Compound  Space group  Method  Remark  ΔE_mix vs. P3m1 Cd2Cl3Br and P3m1 Zn2Cl3Br [meV/atom]
ZnCdCl3Br  P3m1  PET-MAD-S 1.6+D3(BJ) (machine-learned potential)  doubtful: the cell and its end members may not have kept one structure  14.1